Rh(001)/Y2O3(110) | r2SCAN+rVV10 | film–substrate separation 2.22 angstrom